First-principles data

Formula & Space group & Functional & Energy of formation [eV/atom] \\
\hline
Sr$_{3}$Co$_{2}$O$_{6}$ & #64 & r²SCAN+U & -2.28 \\
Y2Pt5Bi & P-3m1 & r2SCAN meta-GGA & -0.84 \\